Ta3GaC (space group Cmcm), (010) surface / r2SCAN / vacuum work function: 4.5 eV
divanadium pentoxide(10-11) (space group #191) / r2SCAN (remark: perhaps lowered by a distortion) / surface energy per unit area: 0.1 J m⁻²
VTaO5 (space group #9) / r2SCAN+U / B_0: 127 GPa
β-LiAsSe2 / r2SCAN+rVV10 / crystal density: 4.54 g/cm^3 / formation energy with respect to competing phases: -22 meV per atom / cohesive energy (E_coh): 3.16 eV/atom
IrSi2 (space group #64) / rev-vdW-DF2 / crystal density: 9.13 g/cm^3 / formation energy with respect to competing phases: 153 meV per atom / DOS at the Fermi level: 0.47 per eV per atom
GaInTe5 (space group #82), temperature: 600, carriers: electrons, doping: 19 / r2SCAN's bands with HSE06's correction to the gap (with spin-orbit coupling) / computed band gap with SOC: 1.58 eV
In2SbTe4 (space group #166) / isotropic Eliashberg theory in PBEsol / superconducting transition temperature from isotropic Eliashberg theory: 0.5 K
KNaGa2BiSb7 (space group Pmn21) / r2SCAN / atomic volume: 33 Å³ per atom
GaFe7Ba8Si4O28 (space group #1) / r2SCAN+U (remark: the magnetic order is undecided) / maximum atomic magnetic moment μ_max: 3.74 Bohr magnetons / magnetisation μ_0M: 0.08 T / energy of the lowest non-ferromagnetic order relative to the ferromagnetic state: -106 meV per magnetic atom
Al2SrGe2 (space group #62), temperature: 300 / Boltzmann equation in PET-MAD, on a structure that the potential relaxed and DFT didn't / MLIP-BTE fraction of phonon thermal conductivity arising from intermode tunneling at 300 K: 4.26 % / 4-phonon scattering normalised by total scattering for heat-transporting modes at 300 K (phonon Boltzmann equation, MLFF): 13.8 % / phonon mean free path at which the normalized cumulative κ_L reaches 0.5 (BTE with an MLFF, T = 300 K): 18.9 nm / a-axis lattice thermal conductivity at 300 K (BTE, machine-learned potential): 2.71 W m-1 K-1 / κ_lat along the b axis at 300 K from the phonon Boltzmann equation with a machine-learned potential: 5.58 W m-1 K-1 / c-axis lattice thermal conductivity at 300 K from the Boltzmann transport equation with a machine-learned potential: 2.29 W m-1 K-1
V7Fe17Ga8 (space group I4mm) / r2SCAN / atomic volume: 12 Å³ per atom
W2SnTi2PbO12 (space group #7) / HSE06 / computed E_g^dir: 2.68 eV
HfPbSe3 (space group #62) / r2SCAN+rVV10 / E_f: -1.2 eV/atom
GeCOF6 (space group P1) / rev-vdW-DF2 / net magnetic moment μ: 0.0 Bohr magnetons per atom
AlIn2Ag3O6 (space group #12) / r2SCAN / elastic shear modulus: 41 GPa / modulus of elasticity: 112 GPa
PbGe5O12 (space group P-31m) / r2SCAN / atomic volume: 10 Å³ per atom
W7Ti (space group #229) / r2SCAN / atomic volume: 16 Å³ per atom
CsCl-type BeCo, NSP calculation / r2SCAN / crystal density: 6.65 g/cm^3 / cohesive energy (E_coh): 4.41 eV/atom / DOS at the Fermi level: 1.13 per eV per atom; vs observed: BeCo (Pm-3m): density 6.307 g/cm³ (X-ray density)
dimorphite (tetraarsenic trisulfide) / r2SCAN+rVV10 / crystal density: 3.60 g/cm^3 / formation energy with respect to competing phases: 14 meV per atom / cohesive energy (E_coh): 3.19 eV/atom; vs observed: density 3.6 g/cm³ (dimorphite II)
Ga2Rh3Yb (space group #191) / r2SCAN / crystal density: 10.20 g/cm^3 / formation energy with respect to competing phases: 23 meV per atom / cohesive energy (E_coh): 4.76 eV/atom / DOS at the Fermi level: 1.16 per eV per atom
MnMg4O5 (space group #139), temperature: 300, grain: 20 / Boltzmann equation in PET-OMat, on a structure that the potential relaxed and DFT didn't / average lattice thermal conductivity at 300 K for a grain size of 20 nm (BTE, machine-learning potential): 7.04 W m-1 K-1
diarsenic triselenide (space group #148) / r2SCAN+rVV10 / net magnetic moment μ: 0.0 Bohr magnetons per atom
ReRuP (space group Pnma), (210) surface / r2SCAN / vacuum work function: 4.7 eV
AlGaBeSe4 (space group #82), temperature: 300 / Boltzmann equation in PET-MAD, on a structure that the potential relaxed and DFT didn't / mean lattice thermal conductivity κ_L at 300 K (BTE, machine learning potential): 14.03 W m-1 K-1 / lattice contribution to the thermal conductivity at 300 K, maximum over all directions (Boltzmann transport, machine-learnt potential): 14.54 W m-1 K-1 / lattice contribution to the thermal conductivity at 300 K, minimized over direction (Boltzmann equation, ML interatomic potential): 13.77 W m-1 K-1 / κ_L,max/κ_L,min at 300 K (MLIP, BTE): 1.06 / Tr(κ_L)/3 of the isotope-pure crystal at 300 K from the phonon Boltzmann equation with an ML interatomic potential: 14.77 W m-1 K-1 / MLIP-predicted mean relative line width of the phonon modes at 300 K from the Peierls-Boltzmann equation: 0.59 %